Simulation summary

Calculations on a Si vacancy with added H near the interface of HfO2/SiO2 on Si0.75Ge0.25(001) strained to Si (3.1 Å into the Si$_{0.75}$Ge$_{0.25}$ from interface 1, its upper (001) face against SiO$_2$) with HSE (remark: one site in one model; the defect moves or rebonds away from this site; not checked against measurements) yield a binding energy (positive if bound) relative to interstitial H 6.6 Å into the Si0.75Ge0.25 (Fermi level at mid-gap of Si0.75Ge0.25) of 2.34 eV and a binding energy (positive if bound) relative to interstitial H 6.6 Å into the Si0.75Ge0.25 (Fermi level at the CBM of Si0.75Ge0.25) of 1.51 eV.